compound; case; functional; remark; result
freestanding (100)-oriented antipolar Pbca ZrO₂ thin film with a thickness of 6 cation layers; indices for (a, b, c) = (10.1, 5.3, 5.1) Å, 1 H₂O(ads) per 27 Å² on each side; r²SCAN+rVV10; "not checked against measurements; sensitive to the arrangement of H"; "absolute electrostatic potential energy difference between the vacuum regions on either side of the slab 0.00 eV; IP − IP_bare (each from the bulk valence band edge and averaged over both faces) -0.74 eV"
t-Hf₀.₅Zr₀.₅O₂ (112) slab in vacuum (P42/nmc, 8 cation layers); indices based on a 3.6 × 3.6 × 5.2 Å unit cell, alternating Hf/Zr layers, 3 NH substituted for O per 37 Å² on each side; HSE06 on r²SCAN+rVV10 geometries; "not checked against measurements; sensitive to the arrangement of H"; absolute electrostatic potential energy difference between the vacuum regions on either side of the slab 0.00 eV
C2/m β-Ga₂O₃ as a free-standing (001) film of 6 cation layers; indexed with a = 12.2 Å, b = 3.0 Å, c = 5.8 Å, (2×1) slab, each surface with 2 adsorbed HCl per 37 Å²; r²SCAN+rVV10; "not checked against measurements; sensitive to the arrangement of H"; "absolute electrostatic potential energy difference between the vacuum regions on either side of the slab 0.00 eV; IP − IP_bare (each from the bulk valence band edge and averaged over both faces) -1.57 eV"
substrate-free HfO₂ film with a thickness of 6 cation layers, cut parallel to the (010) plane of the polar Pca21 crystal; P ∥ c, 1 NH₃(ads) per face, 26 Å² cell; HSE06 on r²SCAN+rVV10 geometries; "not checked against measurements; sensitive to the arrangement of H"; "absolute electrostatic potential energy difference between the vacuum regions on either side of the slab 0.01 eV; IP − IP_bare (each from the bulk valence band edge and averaged over both faces) -2.09 eV"
free-standing TiO₂ in the rutile structure (P42/mnm, (110) slab, thickness = 4 cation layers); 2×1 lateral supercell (A = 38 Å²), top and bottom surfaces each carrying 5 H₂O; PBEsol on r²SCAN+rVV10 geometries; "not checked against measurements; some molecules are loosely bound and turn easily; sensitive to the arrangement of H"; absolute electrostatic potential energy difference between the vacuum regions on either side of the slab 0.00 eV